{"compound": "GaCuPdIr", "space_group": "F-43m", "system": "external pressure of 2.5 GPa", "method": "HSE06 hybrid DFT", "calculated band gap [eV]": 0.0}
{"compound": "Ga2InSbAs2", "space_group": "Cm", "method": "r2SCAN meta-GGA", "remark": "doubtful: the gap is so narrow that the bands may be inverted", "effective mass of electrons [m_0]": 0.02}
{"compound": "PtS", "space_group": "P4_2/m", "system": "ε_biax = -0.75% in the (001) plane", "method": "HSE06 hybrid DFT", "remark": "without LO-TO splitting", "maximum zone-center phonon frequency (no LO-TO splitting) [cm⁻¹]": 452}
{"compound": "TiZn", "space_group": "Cmmm", "method": "r2SCAN meta-GGA", "remark": "doubtful", "direction-averaged Drude plasma frequency [eV]": 1.832}
{"compound": "Ga4P3As", "space_group": "Amm2", "method": "PBE0", "calculated band gap [eV]": 2.7, "lab value": "GaP0.75As0.25 (alloy, F-43m): band gap = 2.12 eV (300 K, indirect, single-crystal epitaxial film, optical measurement)"}
{"compound": "CsHO", "space_group": "Cmc2_1", "system": "ε_biax = +3% in the (001) plane", "method": "r2SCAN meta-GGA", "calculated band gap [eV]": 4.4}
{"compound": "AlZn2YSi", "space_group": "Imm2", "method": "optB86b-vdW", "average DOS within approximately ±0.2 eV of the Fermi level [states/eV per atom]": 0.346}
{"compound": "MnPbBr2I2", "space_group": "C2/m", "method": "rVV10", "remark": "without LO-TO splitting", "maximum zone-center phonon frequency (no LO-TO splitting) [cm⁻¹]": 150}
{"compound": "HgPdSc4", "space_group": "P4/mmm", "method": "SevenNet-l3i5 (machine-learned potential)", "C44 [GPa]": 20.61, "Poisson's ratio (Hill)": 0.384, "polycrystalline P-wave velocity [km/s]": 3.685, "transverse sound velocity v_t of the polycrystalline aggregate [km/s]": 1.598, "Debye temperature from elastic constants [K]": 193.8}
{"compound": "In2Zn2MgSe6", "space_group": "P1", "system": "ε_biax = +2% in the (100) plane, all other strains zero", "method": "revPBE0", "calculated band gap [eV]": 2.6}
{"compound": "Sr4SbBiO", "space_group": "I4mm", "method": "optPBE-vdW", "effective mass of electrons [m_0]": 0.23}
{"compound": "ZnBeSe2", "space_group": "P3m1", "system": "under uniaxial strain of -4.5% in the [0001] direction", "method": "OFR2", "strain energy [meV atom⁻¹]": 17.88, "σ (uniaxial, tension positive) [GPa]": -6.524}
{"compound": "Al2TeSe4", "space_group": "I4/m", "method": "DFT-LDA", "harmonic mean of the directional hole effective masses [m_0]": 0.824, "VRH shear modulus G [GPa]": 25.52, "isotropic Young's modulus in the Voigt–Reuss–Hill (VRH) scheme [GPa]": 61.90, "C11 [GPa]": 71.22, "C12 [GPa]": 9.41, "C13 [GPa]": 16.67}
{"compound": "In5PAs4", "space_group": "I-4", "method": "GFN1-xTB (tight binding)", "cell volume per atom [Å3/atom]": 28}
{"compound": "AgBa2As", "space_group": "R-3m", "method": "HLE16", "remark": "doubtful", "harmonic mean of the directional hole effective masses [m_0]": 1.348}
{"compound": "Pt3RuSr8", "space_group": "Pm-3m", "method": "DFT-LDA", "average DOS within approximately ±0.4 eV of the Fermi level [states/eV per atom]": 0.704}